La2Mg3Zn3Ge3 (space group P-62m, no. 189) was studied in r2SCAN meta-GGA, where its shortest Zn–Ge distance equals 2.59 Å, its shortest Mg–Ge distance equals 2.70 Å and its shortest La–Ge distance equals 3.23 Å.
Y5Sc4Al4 (space group C2/m, no. 12) was studied in r2SCAN meta-GGA, where its shortest Sc–Al distance equals 2.84 Å and its shortest Y–Al distance equals 3.06 Å.
LaCe2O4Br (space group P2/m, no. 10) was studied in r²SCAN+U, where its shortest Ce–O distance equals 2.25 Å, its shortest La–O distance equals 2.52 Å and its shortest Ce–Br distance equals 3.52 Å.
Sc6RuRh (space group I4/mmm, no. 139) was studied in r2SCAN meta-GGA, where its shortest Sc–Rh distance equals 2.77 Å, its shortest Sc–Ru distance equals 2.77 Å and its nearest-neighbour spacing d(Sc–Sc) equals 3.09 Å.
Ba2NpVS6 (space group C2/m) was studied in r2SCAN meta-GGA, where its shortest V–S distance equals 2.36 Å, its shortest Np–S distance equals 2.59 Å and its shortest Ba–S distance equals 3.17 Å.
Within r2SCAN meta-GGA, TiTa2AlC2 (space group P63/mmc, no. 194) is found to have a shortest Ta–C distance of 2.15 Å, a shortest Ti–C distance of 2.19 Å and a shortest Ta–Al distance of 2.85 Å.
Within r2SCAN meta-GGA, TmB2C2 (space group P4/mbm, no. 127) is found to have a shortest B–C distance of 1.51 Å and a shortest Tm–C distance of 2.64 Å.
Within r²SCAN+rVV10, B2TeO5 (space group C2/c, no. 15) is found to have a shortest B–O distance of 1.35 Å and a shortest Te–O distance of 1.93 Å.
Within r2SCAN meta-GGA, Ca2Pd2Cu (space group C2/c, no. 15) is found to have a shortest Pd–Cu distance of 2.55 Å and a shortest Ca–Pd distance of 2.96 Å.
Within r2SCAN meta-GGA, LaScAg (space group P4/nmm) is found to have a shortest Sc–Ag distance of 2.82 Å and a shortest La–Ag distance of 2.95 Å.
Cs3ThNp2Se6 (space group C2/m, no. 12) was studied in r²SCAN+rVV10, where its shortest Th–Se distance equals 2.94 Å, its shortest Np–Se distance equals 2.97 Å and its shortest Cs–Se distance equals 3.57 Å.
Within r2SCAN meta-GGA, Ba2UBe2As4 (space group C2/m, no. 12) is found to have a shortest Be–As distance of 2.32 Å, a shortest U–As distance of 2.86 Å and a shortest Ba–As distance of 3.28 Å.
Within r2SCAN meta-GGA, RuOF2 (space group P21/c) is found to have a shortest Ru–O distance of 1.80 Å and a shortest Ru–F distance of 1.99 Å.
Pb3TeO6 (space group R-3) was studied in r2SCAN meta-GGA, where its shortest Te–O distance equals 1.94 Å and its shortest Pb–O distance equals 2.33 Å.
Within r2SCAN meta-GGA, TiNiCuIn (space group F-43m) is found to have a shortest Ni–In distance of 2.65 Å, a shortest Ti–Cu distance of 2.65 Å and a shortest Ti–Ni distance of 2.65 Å.
YTaPt6 (space group P4/mmm, no. 123) was studied in r2SCAN meta-GGA, where its nearest-neighbour spacing d(Pt–Pt) equals 2.77 Å, its shortest Ta–Pt distance equals 2.77 Å and its shortest Y–Pt distance equals 2.85 Å.
Within r2SCAN meta-GGA, ScHfAl2 (space group Cmmm) is found to have a shortest Hf–Al distance of 2.98 Å and a shortest Sc–Al distance of 2.98 Å.
Within r2SCAN meta-GGA, Rh4B3 (space group R-3m, no. 166) is found to have a shortest Rh–B distance of 2.08 Å.
Within r²SCAN+rVV10, K3Ce3PaS8 (space group R-3m, no. 166) is found to have a shortest Pa–S distance of 2.75 Å, a shortest Ce–S distance of 2.86 Å and a shortest K–S distance of 3.22 Å.
Within r2SCAN meta-GGA, BaPd2Zn5 (space group Immm) is found to have a shortest Pd–Zn distance of 2.46 Å and a shortest Ba–Pd distance of 3.35 Å.
La3RuPt (space group Pnma, no. 62) was studied in r2SCAN meta-GGA, where its shortest La–Ru distance equals 2.46 Å and its shortest La–Pt distance equals 3.01 Å.
Li3Sr2MoO6 (space group C2/m, no. 12) was studied in r²SCAN+U, where its shortest Li–O distance equals 1.95 Å, its shortest Mo–O distance equals 1.98 Å and its shortest Sr–O distance equals 2.46 Å.
Within r2SCAN meta-GGA, La2H4Se (space group R-3m, no. 166) is found to have a shortest La–H distance of 2.35 Å and a shortest H–Se distance of 3.10 Å.
Ba2CdIrO6 (space group Fm-3m) was studied in r2SCAN meta-GGA, where its shortest Ir–O distance equals 1.93 Å, its shortest Cd–O distance equals 2.24 Å and its shortest Ba–O distance equals 2.95 Å.